Crystal & Symmetry & System & Functional & Remark & Result \\
\hline
(001)-oriented polar orthorhombic ZrO$_2$ (space group Pca2_1) between short-circuited (0001)-oriented titanium electrodes & - & thickness 8 cation layers, hcp-Ti strained to the film's in-plane lattice, single domain, abrupt interfaces, cubic fluorite as the polarization reference & LDA on r2SCAN+rVV10 geometries & not checked against measurements; the film became distorted at an interface & normal component of the electric field within the film (negative if directed against the polarisation) -1.7 MV/cm \\
Ga$_2$O$_3$ (amorphous) & - & O atom (bonded to 3 Ga; 2.85 Å from the defect) at interstitial H (charge +1; as a hydroxyl; nearest metals Ga at 2.3 Å, Ga at 2.3 Å, Ga at 2.5 Å, Ga at 2.5 Å and Ga at 3.1 Å) & LAK on r2SCAN geometries & such values missed their lab check; a learned potential made the glass & ¹⁷O QCC (C_Q) -4.05 MHz \\
ZrO$_2$, polar orthorhombic Pca21 structure, O sublattice 3.12% vacant with no charge compensation & - & lattice-matched to the (001) plane of the polar phase at 0% biaxial strain, in its own lowest-energy orientation, Zr$_{32}$O$_{62}$ supercell & r2SCAN+rVV10 & - & effective coordination of Zr atoms 6.5; average bond length of Zr 2.144 Å; effective coordination of O atoms 3.4; average bond length of O 2.143 Å \\
pristine Ir(111) & - & surface Ir atom (bonded to H and 9 Ir; level with the adsorbate-free surface's top heavy atom; one of 2 alike) beside reacted SiH2(NEt2)2 (split into C8H20N2Si (on Ir) and 2 × H (on Ir)), θ = 0.63 nm⁻² & r2SCAN+rVV10 & other products may be lower & interatomic distance between bonded Ir and H atoms 1.93 Å; minimum bond distance r$_{min}$(Ir–Ir) 2.66 Å; length of the longest iridium–iridium bond 2.78 Å \\
alpha-GaN & - & As-Mn pair (As$_\text{N}$–Mn$_\text{Ga}$), charge -1, spin 5/2, about C3v symmetry, nucleus: N with 4 Ga at 1.96 to 1.99 Å, 2.68 Å from the atom with the most spin & DD-PBE0 on HSE06 geometries & - & a$_{iso}$(¹⁴N) 5.44 MHz; axial part b of the ¹⁴N hyperfine interaction (A∥ = a$_{iso}$ + 2b) 0.39 MHz; C$_Q$(¹⁴N) 0.11 MHz; N↑ − N↓ in the atom's Voronoi cell 0.046 electrons \\
ZB InP & - & Na replacing In (Na$_\text{In}$), charge -1, spin 1/2, about C3v symmetry, nucleus: In with 4 P at 2.50 to 2.58 Å, 5.17 Å from the atom with the most spin, mean of 6 alike & r2SCAN on HSE06 geometries & - & N↑ − N↓ in the atom's Voronoi cell -0.001 electrons \\
HfO2 & Pca21 & Al on Hf's site next to Y on Hf's site, charge -1, spin 1/2, about C1 symmetry, nucleus: Hf with 7 O at 2.06 to 2.30 Å, 3.58 Å from the atom with the most spin & HSE06 & this charge is never the stable one; the electron may be partly the host's own; the isotropic part lacks core polarization & ¹⁷⁷Hf A-tensor eigenvalue of smallest magnitude -4.08 MHz; hafnium-177 hyperfine interaction tensor eigenvalue with the middle absolute value -4.97 MHz; hafnium-177 hyperfine interaction tensor eigenvalue farthest from zero -5.09 MHz \\
(001)-oriented polar orthorhombic Hf$_{0.5}$Zr$_{0.5}$O$_2$ (space group Pca2_1) between short-circuited (110)-oriented molybdenum electrodes & - & 8 cation planes thick, ordered alloy, bcc Mo strained to fit the film, abrupt single-domain model, polarization counted from cubic fluorite, with V in place of all the outermost cations and 1/2 O added for each outermost cation at its top interface, polarized toward the top interface, at the interface that the polarization points away from & r2SCAN+rVV10 & not checked against measurements & interfacial Hf–Mo contact density (Hf in the film, Mo in the electrode) 12.6 per nm²; smallest interatomic separation between film-side Hf and electrode-side Mo 2.95 Å; average contact length d$_{avg}$ from hafnium in the film to molybdenum in the electrode 3.43 Å \\
WCl$_5$ adsorbate on a hydroxylated In$_2$O$_3$(111) surface (bixbyite structure) with a bridging OH coverage of 3.4 per nm² & - & undissociated, 0.56 molecules/nm² & HSE06-D3//r2SCAN+rVV10 & not checked against measurements; the gap nearly closes, so it's sensitive to the cell and method; a bond of the surface opens & ΔE$_{ads}$ (negative means binding) -4.12 eV \\
Al(CH3)3 adsorbed on Ru(0001) precovered with 3.1 Me-amd per nm² & - & 1.59 nm² cell, Me-amd: N,N'-dimethylacetamidinate & RPBE//rev-vdW-DF2 & the same calculation in rev-vdW-DF2 missed its lab check on clean surfaces; a pose with a barely broken bond is lower; an adsorbed state may be short-lived; it may split as it lands & binding energy to the surface (negative if bound) 0.27 eV \\
interstitial oxygen in amorphous indium gallium zinc oxide (In:Ga:Zn = 3:1:2) & - & site hosting a peroxide anion at net defect charge 0, cation–O distances 1.86 Å (Ga) and 2.27 Å (In) for one atom, 2.02 Å (Zn) and 2.32 Å (In) for the other & HISS & a learned potential made the glass; not checked against measurements, and a related check on crystals missed; one site in one model & trap depth E$_c$ − E$_t$ (0/2−) 0.99 eV \\
Ga vacancy point defect near the junction of GaN(0001) and Al$_{0.25}$Ga$_{0.75}$N lattice-coherent with it in the plane & - & Al$_{0.25}$Ga$_{0.75}$N side of interface 2, which is the N-polar (000-1) face of GaN, 3.5 Å in, 4 N nearest neighbours & r2SCAN & one site in one model; the defect moves or rebonds away from this site; includes a wider rearrangement of the stack; a broken-symmetry spin state; the same calculation in HSE06 missed its lab check & U_eff (q = +2) -0.80 eV; U_eff (q = +1) 0.40 eV \\
strontium titanium oxide (SrTiO$_3$) & Pm-3m, No. 221 & cleavage along the (110) plane, cubic perovskite structure, cleavage dividing the atoms of one atomic plane between the two halves, O-terminated on both surfaces & r2SCAN & not checked against measurements; in r2SCAN the structure is unstable, or nearly so, even before it's strained; may depend on the slab's thickness & relaxed work of separation W$_{sep}$ in the 1×1 surface cell (both surfaces combined) 2.53 J m⁻² \\
reaction Rh(acac)(cod)* → Rh(cod)* + acac* on Rh(211) precovered with 11.2 H per nm² & - & 1.78 nm² cell, acac: acetylacetonate, cod: 1,5-cyclooctadiene & RPBE//rev-vdW-DF2 & only an estimate, as no saddle converged; the reactant is unbound in this method, so this means little; the top lies below the separated reactants or products & E$_{TS}$ − E$_{IS}$, with the adsorbed reactant as initial state -0.48 eV \\
Zn$_4$SeS$_3$ & P-43m, No. 215 & Hf replacing Zn (Hf$_\text{Zn}$), alloy with an ordered atomic arrangement & r2SCAN & the spin is unsure & no. of unpaired electrons for defect charge +2 0.0; no. of unpaired electrons for defect charge +1 1; no. of unpaired electrons for defect charge 0 0.0; local magnetic moment on the Hf atom in charge state +1, within its PAW sphere 0.60 μ_B \\
c-BN & - & C-vacancy pair (C$_\text{N}$–V$_\text{B}$), charge 0, spin 1, about C3v symmetry, nucleus: B with 4 N at 1.53 to 1.58 Å, 1.53 Å from the atom with the most spin, mean of 3 alike & DD-PBE0 on HSE06 geometries & the sign means little, as η is near 1 & ¹¹B nuclear quadrupole coupling eQV_zz/h 0.29 MHz \\